Compound & Symmetry & Case & measured & Theory & Remark & Result \\
\hline
NdHf3S6 & I41/amd & - & - & r2SCAN meta-GGA & - & shear modulus 45 GPa; Young's modulus 112 GPa \\
Hf$_3$V$_4$O$_{16}$ (hafnium vanadium oxide) & P$\bar{1}$, no. 2 & NM calculation & - & r²SCAN+U & - & calculated band gap 2.72 eV \\
MoZn$_2$ intermetallic & P6$_3$/mmc, no. 194 & - & - & r2SCAN meta-GGA & - & formation energy -0.03 eV per atom \\
PbBi$_2$ThSi$_3$O$_{12}$(100) slab & P2$_1$3, no. 198 & - & - & r2SCAN meta-GGA & - & surface energy 0.79 J/m² \\
Cu$_2$Ag$_6$Zn$_3$Si$_2$ (copper silver zinc silicide) & Pmma, no. 51 & - & - & r²SCAN, at 300 K with vibrations & - & volume at 300 K with vibrations by r2SCAN 15.78 Å³ per atom \\
TbScSe2 & R-3m & - & - & r2SCAN meta-GGA & - & density 6.79 g/cm³; energy above competing phases 25 meV/atom; states at Fermi level 0.54 per eV per atom \\
BiPtSbO₆ & No. 149 & - & - & r²SCAN+rVV10 & - & bulk modulus 158 GPa \\
AlSi$_4$C$_4$N & P3m1, no. 156 & - & - & MPB, on r²SCAN with the gap of HSE06 & the shortest wavelength that was tried & shortest wavelength at which a waveguide's dispersion is anomalous 566 nm \\
MoO$_2$ (molybdenum oxide) & P6$_3$/mmc, no. 194 & - & MoO2 (P21/c): formation enthalpy -588.9 kJ/mol, or -2.035 eV/atom (298 K) & r²SCAN+rVV10 & - & formation energy -2.07 eV per atom \\
CaCd7Te16 & R-3 & - & - & HSE06 hybrid DFT & - & calculated band gap 1.23 eV \\
Li3CdZn2In3As3P3 & Pmm2 & - & - & r2SCAN meta-GGA & - & electron mass in the lightest direction 0.07 mₑ; electron mass in the heaviest direction 0.09 mₑ; density-of-states mass of the electrons 0.07 mₑ; electrons' distance to the next band at their edge 0.83 eV; electrons' least distance to the next band, among the states near their edge 0.75 eV; distance from the electrons' edge to the other spin's 0.00 eV \\
V5CN4 & P-6m2 & - & - & DFT (PBEsol) & - & net magnetic moment 0.00 μB per atom \\
SrBe3O4 & P-62c & - & - & r2SCAN meta-GGA & - & density 3.65 g/cm³; energy above competing phases -10 meV/atom; cohesive energy 6.06 eV/atom \\
Hf(CN$_2$)$_2$ & P2$_1$/c, no. 14 & - & - & r2SCAN meta-GGA & - & electronic permittivity by r2SCAN 5.18 \\
Ta$_3$SiN$_4$ & Pm$\bar{3}$m, no. 221 & - & - & r2SCAN meta-GGA & - & ratio of the second-greatest to the greatest of the three principal plasma energies 1; share of sunlight that a flat surface absorbs 22 %; transmittance of daylight through a film 10 nm thick 24 %; plasmonic quality −ε1/ε2 at 633 nm 0.93; reflectance at 633 nm 73 %; contrast of the reflectance between polarisations at 633 nm 0 points \\
FeNi$_2$Pt intermetallic & Cmcm, no. 63 & (221) slab & - & r2SCAN meta-GGA & - & work function 4.86 eV \\